1. Ni on Si's site near the interface of pseudomorphic Si0.75Ge0.25 on Si(001), 2.1 Å into the Si0.75Ge0.25 from interface 1, at a site bonded to 4 Si: HSE06 (remark: one site in one model) ε_vert(0→-1) − E_VBM(Si₀.₇₅Ge₀.₂₅) 0.57 eV, Franck-Condon relaxation energy in charge state -1 after the vertical transition from 0 0.16 eV, ε_vert(-1→0) − E_VBM(Si₀.₇₅Ge₀.₂₅) 0.23 eV, Franck-Condon relaxation energy in charge state 0 after the vertical transition from -1 0.17 eV, configuration-coordinate difference ΔQ between the 0 and -1 charge states 2.8 amu^½ Å
2. the gas-phase ligand exchange InF3 + SiCl4 → InClF2 + SiCl3F: ωB97M-V//ωB97X-D3(BJ) (remark: not checked against measurements) enthalpy of reaction at 298 K -112.7 kJ mol⁻¹, Gibbs free energy of reaction at 100 °C and 1 bar -119.5 kJ mol⁻¹, Gibbs free energy of reaction at 200 °C and 1 bar -121.3 kJ mol⁻¹, Gibbs free energy of reaction at 300 °C and 1 bar -123.0 kJ mol⁻¹, Gibbs free energy of reaction at 400 °C and 1 bar -124.7 kJ mol⁻¹
3. amorphous SiO2 with one OH group to six Si (modelled as Si36O75H6), reaction Si-O + CH3OH → Si-OCH3 + H-O of one molecule with one Si-O bond, at one 1.64 Å bond picked as typical, with the attacked Si bonded to 4 O, and the leaving O to 2 Si at an angle of 132° to the bond, with the molecule beside it, before it reacts: r2SCAN+rVV10 (remark: the glass is a bond-switching model) QTAIM charge of the attacked Si center 3.27 e, Bader charge q(O) of the leaving atom -1.63 e, Bader charge of the oxygen from the molecule -1.17 e, QTAIM charge of the transferred H atom 0.61 e
4. reaction Me-amd* → CH3NC(CH3)NCH2* + H* on Al/Cu-terminated η2-CuAl(001) (axes b < c < a), Me-amd: N,N'-dimethylacetamidinate: r2SCAN+rVV10//rev-vdW-DF2 (remark: not checked against measurements) ΔE of reaction with adsorbates at infinite separation 0.35 eV